DFT results

compound & symmetry & case & functional & remark & result & experiment \\
\hline
Rh2BiSbS2 & P21 & 2 + 2 superlattice & rSCAN & doubtful: it includes the strain energy of another functional's geometry & formation energy -0.6 eV/atom & - \\
CrB-type YGe & - & - & HSEsol+SOC & - & theoretical E$_{gap}$ 0.0 eV & band gap = 0 eV (metallic, no gap) \\
delafossite copper aluminum oxide & R$\bar{3}$m, no. 166 & - & HSE06 & - & conduction-band effective mass 0.68 m0 & - \\
cubic Mn$_2$VSi & F$\bar{4}$3m, no. 216 & - & RPA@PBEsol & doubtful: it includes the strain energy of another functional's geometry & formation energy -0.2 eV/atom & - \\
tetragonal HfRu$_2$Cu & P4/mmm, no. 123 & - & LDA & - & density of states N(E) averaged over approximately E$_F$ ± 0.4 eV 1.072 states/eV per atom & - \\
orthorhombic Gd$_2$B$_3$C$_2$ & Cmmm, no. 65 & - & PBEsol+SOC & - & density of states N(E) averaged over approximately E$_F$ ± 0.4 eV 0.316 states/eV per atom; largest atomic spin magnetic moment 6.760 Bohr magnetons; largest single-atom μ$_{orb}$ (magnitude) 0.020 Bohr magnetons & - \\
orthorhombic TaIr$_5$ & Cmmm, no. 65 & - & SevenNet-0 (machine-learned potential) & - & Voigt–Reuss–Hill shear modulus 60.15 GPa; Young's modulus (Voigt–Reuss–Hill average) 170.3 GPa; largest normal-mode wavenumber at the simulation cell's Brillouin-zone center 152.6 1/cm; Poisson's ratio (Hill) 0.416; longitudinal sound velocity v$_l$ (polycrystalline) 4.460 km/s; polycrystalline shear wave velocity 1.691 km/s & - \\
orthorhombic Ag$_2$Ga & Cmcm, no. 63 & - & MACE-MPA-0 (machine-learned potential) & - & formation energy 0.0 eV/atom & - \\
rhombohedral molybdenum disulfide & - & - & RPA@r2SCAN & - & formation energy -1.0 eV/atom & MoS2 (P63/mmc): formation enthalpy = -275.4 kJ/mol (298 K) \\
monoclinic HfZrN & P2/m, no. 10 & - & HSE06 & - & theoretical E$_{gap}$ 0.0 eV & - \\
orthorhombic Ti$_4$MnCr & Cmmm, no. 65 & SL with (m, n) = (1, 1) & PET-OMat-S (machine-learned potential) & - & formation energy -0.1 eV/atom & - \\
Nb3Ru & Cmcm & - & OFR2 & - & density of states N(E) averaged over approximately E$_F$ ± 0.4 eV 0.637 states/eV per atom & - \\